At the DFT-PBE level, MnP-type NiSi(100) surface (t_film = 5.1 Å) shows a work function Φ of 4.7 eV. When NiSi (Pnma) is measured, the work function is 4.84 eV.

At the DFT-PBE level, a (001)-cut slab of InAs (indium arsenide) (t ≈ 14 Å, outermost As atoms replaced with N) shows a work function Φ of 4.5 eV.

According to DFT-PBE, the (100) surface of Fe2GeSi in P21 (4.6 Å film) has a work function Φ of 4.5 eV.

According to DFT (r2SCAN), γ-TiCu(001) surface in P4/nmm (t_film = 5.8 Å) has a work function Φ of 4.2 eV.

At the DFT-PBEsol level, B20 MnSi(001) surface in P2₁3 (t_film = 4.5 Å) shows a work function Φ of 4.3 eV.

According to DFT-PBE, a (100) slab of Au₃CuSn₄ intermetallic in C2/m (t_film = 16.5 Å) has a work function Φ of 4.5 eV.

At the DFT (r2SCAN) level, a (100) slab of LaAgSb₂ (lanthanum silver antimonide) in P4/nmm (t_film = 4.4 Å) (remark: doubtful) shows a work function Φ of 4.4 eV.

At the DFT (r2SCAN) level, a (100) slab of ThCu₂Si₂ (thorium copper silicide) in P4/nmm (t_film = 8.2 Å) shows a work function Φ of 4.1 eV.